Nd2MnN3(110) (space group Immm) | r2SCAN meta-GGA | surface energy: 1.26 J/m2
Na3Sr2SbO6 (space group C2/m) | r2SCAN meta-GGA | magnetic moment: 0.00 μB/atom
Sc4Pd3In (space group Im-3m) | r2SCAN meta-GGA | magnetic moment: 0.00 μB/atom
Cu7Ge (space group Fm-3m) | GGA-PBEsol | shear modulus: 49 GPa | Young's modulus: 134 GPa
Bi6NpO12 (space group R-3) | r2SCAN meta-GGA | shear modulus: 29 GPa | Young's modulus: 74 GPa
NaTbP2S6 (space group P-1) | r2SCAN+rVV10 | volume: 22.1 Å³/atom
BaNi3Si2 (space group C2/m) | r2SCAN meta-GGA | magnetic moment: 0.00 μB/atom
ScNb2Si2(211) (space group P4/mbm) | r2SCAN meta-GGA | surface energy: 2.22 J/m2
TiSnO4 (space group Cmmm) | a search for surface states (r2SCAN) (remark: the crystal distorts in a learned potential) | calculated semilocal surface band gap: 2.24 eV
Zr3NbN4 (space group Pm-3m) | r2SCAN meta-GGA | density: 7.49 g/cm³ | energy above competing phases: 80 meV/atom | cohesive energy: 7.05 eV/atom | states at Fermi level: 0.39 per eV per atom
Ti2W2C3 (space group C2/m), (101) surface | r2SCAN meta-GGA | work function: 4.13 eV
ScNi4P2 (space group P42/mnm) | r2SCAN meta-GGA | volume: 12.0 Å³/atom
Y6C2N(20-1) (space group C2/m) | r2SCAN meta-GGA | work function: 3.77 eV
LuAlO3 (space group Pnma) | r2SCAN (on a learned potential's structures, which DFT didn't relax again where its forces were small, with any size correction from that potential's own relaxations) | migration barrier for interstitial H along the easiest path: 0.503 eV
Sc8HfN6 (space group R-3) | r2SCAN+rVV10 | shear modulus: 80 GPa | Young's modulus: 201 GPa
PtICl (space group P-1) | r2SCAN meta-GGA | volume: 31.2 Å³/atom
Ba2BiNbO6 (space group R-3) | r2SCAN meta-GGA | density: 7.07 g/cm³ | energy above competing phases: 21 meV/atom | cohesive energy: 5.66 eV/atom
CuMn2O6 (space group P-31m) | r2SCAN+U | shear modulus: 76 GPa | Young's modulus: 198 GPa
Cd2ZnTe3 (space group Cc), In on Cd's site | derived from HSE06, and from the study of a defect (r2SCAN+rVV10, against HSE06's band edges, with one trapped carrier's self-interaction removed) | formation energy of the ionised donor at the conduction-band bottom: 1.02 eV
Mg2AlCr3S8(01-12) (space group R-3m) | RPBE | adsorption energy of H by RPBE: 0.41 eV
BiInS (space group C2/m) | G0W0 with spin-orbit coupling | calculated band gap: 0.65 eV
AgIn3P2Te2 (space group P-4m2), O interstitial (O_i) | r2SCAN meta-GGA | binding energy of one added O atom: 1.69 eV | volume that one added O atom takes up: 15.2 Å³ | change of the cell's net moment with one O atom added: 0.00 μB
enargite-type Cu3PS4 | DD-RSH-CAM with spin-orbit coupling | calculated band gap: 2.59 eV
B82-Zr2Al (space group P63/mmc) | r2SCAN meta-GGA | root-mean-square Fermi velocity: 3.83 10⁵ m/s | plasma frequency along a: 3.47 eV | plasma frequency along b: 3.47 eV | plasma frequency along c: 4.68 eV